* GeV5O12 (space group Cmmm): r²SCAN calculated density 4.94 g/cm3, E_compound − E_competing phases 28 meV/atom, cohesive energy 5.88 eV per atom